When adsorbed Rh(CH₂CHCH₂)₃ on Rh(111) is calculated with rev-vdW-DF2, the shortest adsorbate-surface Rh-Rh bond length is 2.91 Å, the smallest bond length between H of the adsorbate and Rh of the surface is 1.96 Å and the Rh–H bond length in the adsorbate is 1.82 Å.